Computed values

r²SCAN+rVV10 gives the SnS-type monolayer SnSiSe$_{2}$ with Si and Se in the upper half and Sn and Se in the lower half (second-lowest form kept from a search in a 2×2 cell, on the polar form's lattice, space group P1) (remark: not checked against measurements; only roughly relaxed, and may have returned to the polar or another known form) a magnitude of the electrostatic potential step across it of 0.59 V and a vertical centre-to-centre distance between the highest and lowest atoms of 3.37 Å.